DFT results

Crystal	Case	Method	Remark	Result
H_i near the a-SiO2/a-InGaZnO4 interface	0.6 Å deep in the amorphous SiO2 measured from interface #2, number of bonds: 1 to O for charge +1 e, 1 to In and 1 to Zn for charge -1 e	HISS	one site in one model; one charge is only metastable; includes a wider rearrangement of the stack; its depth differs with its charge; the same calculation in HSE06 missed its lab check	thermodynamic charge-state transition energy (+1/-1) measured from the valence band top of amorphous InGaZnO4 4.14 eV
O_i near the a-Al2O3/a-InGaZnO4 interface	z = 5.0 Å into a-Al2O3 (z = 0 at interface 2), bonding neighbors: q = 0, 2 Al + 1 O, and q = -2, 3 Al	HSE06 hybrid DFT	one site in one model; a metastable level; not converged with the cell's size; this method missed its lab check	thermodynamic charge-state transition energy (0/-1) measured from the valence band top of amorphous InGaZnO4 2.41 eV; EC − Et (0/-1, a-InGaZnO4) 0.21 eV; thermodynamic charge-state transition energy (0/-1) measured from the valence band top of amorphous Al2O3 2.11 eV; EC − Et (0/-1, a-Al2O3) 3.33 eV; thermodynamic charge-state transition energy (-1/-2) measured from the valence band top of amorphous InGaZnO4 1.86 eV; EC − Et (-1/-2, a-InGaZnO4) 0.77 eV